Calculated properties

| compound | space group | functional | result |
|---|---|---|---|
| ScPtAl2 | Cmcm | DFT-r2SCAN | resistivity times mean free path along worst axis 28.6 ×10⁻¹⁶ Ω m² |
| Mg2NiGa | P6_3/mmc | DFT-r2SCAN | mean Bader basin volume (Mg) 6.9 Å³; mean Bader basin volume (Ni) 28.9 Å³; mean Bader basin volume (Ga) 23.3 Å³ |
| Ag5AuIn2 | Pbam | DFT-r2SCAN | plasma frequency 7.41 eV; rms Fermi velocity 11.9 ×10⁵ m/s; resistivity times mean free path 11.0 ×10⁻¹⁶ Ω m²; lowest plasma frequency 7.27 eV; highest plasma frequency 7.54 eV; resistivity times mean free path along best axis 10.7 ×10⁻¹⁶ Ω m² |
| K2NiF4-type Cs2CdCl4 | I4/mmm | r²SCAN+rVV10 | distance to the next valence band 0.01 eV |
| Rb4KH5 | Immm | r²SCAN+rVV10 shifted to the HSE06 gap | onset of direct absorption at 1 per μm 3.97 eV; calculated onset above band gap 0.00 eV; onset of direct absorption at 10 per μm 4.18 eV; direct absorption at 589 nm 0.00 per μm; efficiency of an ideal solar cell 0.5 μm thick by direct absorption 0.0 % |
| Sr2RhP | R3m | r²SCAN+rVV10 | mean Bader basin volume (Sr) 35.1 Å³; mean Bader basin volume (Rh) 25.9 Å³; mean Bader basin volume (P) 24.5 Å³ |
| BaH6F8 | P-62c | DFT-r2SCAN | distance to the next valence band 0.00 eV |
| BaSr2MgSi2O8 | P-3m1 | DFT-r2SCAN | mean Bader basin volume (Ba) 22.9 Å³; mean Bader basin volume (Sr) 15.8 Å³; mean Bader basin volume (Mg) 4.5 Å³; mean Bader basin volume (Si) 2.8 Å³; mean Bader basin volume (O) 14.9 Å³ |